DFT (LDA) run on ScAsTe [Pnma, no. 62], (010) surface plane, 7.8 Å thick layer (remark: doubtful: it includes the strain energy of another functional's geometry) finished: E_surf = 1.15 J m-2
DFT-PBEsol run on Nb5C2 [C2/c], (110) surface, 10.0 Å film finished: theoretical bandgap energy = 0.00 eV
DFT-HSE06 run on In3NPSb [Cm] finished: density of states within about 0.4 eV of the Fermi energy = 0.130 states/eV per atom
r²SCAN+SOC run on LaN2 (lanthanum nitride) [Fm-3m, no. 225], (110) surface plane, 4.1 Å thick layer (remark: doubtful: the cells may differ in a second way, such as a distortion that only some of them made, so their differences needn't come from the stated change) finished: work function Φ = 2.97 eV
PET-MAD-S 1.6 (machine-learned potential) run on RhPt5Pd4 [P4/mmm] finished: stiffness matrix element C44 = 61.23 GPa, Poisson's ratio νH in the Hill approximation = 0.385, longitudinal wave speed cL in a polycrystal = 4.003 km/s, polycrystalline transverse sound velocity = 1.731 km/s, elastic-constant Debye temperature TD = 235.9 K
r²SCAN+SOC run on Mg2Pd5Al [Pbam], (100) surface, 8.1 Å film finished: density of states within about 0.2 eV of the Fermi energy = 0.344 states/eV per atom
BEEF-vdW run on NbMo, (110) film, about 9 Å thick, with W for the outermost Nb finished: theoretical bandgap energy = 0.00 eV
DFT-HSE06 run on Pd2Ge3 (palladium germanide) [Pnma, no. 62], (001) surface plane, 9.5 Å thick layer finished: theoretical bandgap energy = 0.00 eV
SevenNet-l3i5 (machine-learned potential) run on ThNiSi (thorium nickel silicide) [I4_1md, no. 109] finished: E_f = -0.83 eV atom⁻¹
r²SCAN+SOC run on Ca2RhPt3Si4 (calcium rhodium platinum silicide) [P-4m2, no. 115], neutral Si vacancy (V(Si)) (site 1 of 3), 40-site supercell, all Δμ = 0 relative to the elemental phases (remark: doubtful: it includes the strain energy of another functional's geometry) finished: defect formation energy = 1.27 eV
DFT-PBEsol run on intermetallic Ba3SrPt3 [R-3, no. 148] finished: density of states within about 0.4 eV of the Fermi energy = 0.484 states/eV per atom, arithmetic mean of the Voigt and Reuss shear moduli = 14.68 GPa, Hill-averaged Young's modulus = 38.67 GPa, stiffness matrix element C11 = 52.43 GPa, stiffness matrix element C12 = 20.52 GPa, stiffness matrix element C13 = 28.19 GPa
optB86b-vdW run on Zr4Ni7Ge6 (zirconium nickel germanide) [Im-3m, no. 229], neutral Zr vacancy (V(Zr)), 34-atom simulation cell finished: density of states within about 0.4 eV of the Fermi energy = 0.704 states/eV per atom
DFT-PBEsol run on C40 CrSi2, Mo substitutional on Si (Mo(Si)), 1 out of 18 finished: substitution energy E_sub = 2.86 eV
HISS run on BaCoGa6 [P4/mmm], Zn substituting for Ga (next to 5 Ga), 8.33% Zn finished: density of states within about 0.4 eV of the Fermi energy = 0.326 states/eV per atom
DFT (LDA) run on intermetallic Ti2WAl9 [Fmmm, no. 69] finished: density of states within about 0.4 eV of the Fermi energy = 0.294 states/eV per atom, mixing enthalpy with respect to I4/mmm TiAl3 and I4/mmm WAl3 = -38.72 meV per atom
HSEsol run on Ca2ZnNBi [P21/m] finished: theoretical bandgap energy = 0.50 eV